Computed values

[HISS] O dangling bond (backed by one Si) near the interface of SiO2 on Si0.75Ge0.25(110) strained to Si, z = 5.8 Å into amorphous SiO2, with z = 0 at interface 1 (remark: one site in one model; one charge is only metastable; the same calculation in HSE06 missed its lab check): E_t − E_v (0/-1), Si0.75Ge0.25 = -0.45 eV
[TASK] Si vacancy near the interface of HfO2/SiO2 on Si0.75Ge0.25(001) strained to Si, 7.3 Å into the Si0.75Ge0.25 from interface 1, the upper (001) face of Si0.75Ge0.25 against SiO2, at a site bonded to 2 Ge + 2 Si (remark: one site in one model; one charge is only metastable; a nearby site is lower; a lower state of another sort isn't counted; not converged with the cell's size; the same calculation in HSE06 missed its lab check): E_t − E_v (+2/+1), Si0.75Ge0.25 = -0.57 eV, E_t − E_v (+1/0), Si0.75Ge0.25 = -0.18 eV
[HSE06 hybrid DFT] vacant Ge site near the interface between a pseudomorphic Si0.75Ge0.25 layer and its Si(001) substrate, 4.9 Å deep in Si0.75Ge0.25 from interface 1, site coordinated by 1 Ge and 3 Si (remark: one site in one model; this method missed its lab check): E_t − E_v (0/-1), Si0.75Ge0.25 = 0.51 eV, E_c − E(0/-1), Si0.75Ge0.25 = 0.40 eV, trap energy E_T − E_V for the 0/-1 transition, referenced to the Si valence band = 0.77 eV, CTL (0/-1) depth below the Si CBM = 0.36 eV, E_t − E_v (-1/-2), Si0.75Ge0.25 = 0.72 eV, E_c − E(-1/-2), Si0.75Ge0.25 = 0.19 eV